First-principles data

## monoclinic Sc₃Pt₂Zn₉ in C2/m, neutral platinum vacancy, 28-atom cell, from the pure elements
r2SCAN+SOC results
remark: doubtful: it includes the strain energy of another functional's geometry
defect formation enthalpy ΔHf: 2.81 eV

## cubic Ti₃Cu₂O in P4₁32
MACE-MPA-0 (machine-learned potential) results
cell volume per atom: 12.9 Å3/atom

## rhombohedral Mg₂Ni₃B in R3̄m, neutral nickel vacancy, 24-atom cell, from the pure elements
r2SCAN+rVV10 results
defect formation enthalpy ΔHf: 1.83 eV

## trigonal Sn₂As₂Se₅ in P3̄m1
HISS results
calculated width of the largest electronic gap close to EF: 0.387 eV
calculated E_gap (HOMO-LUMO): 0.387 eV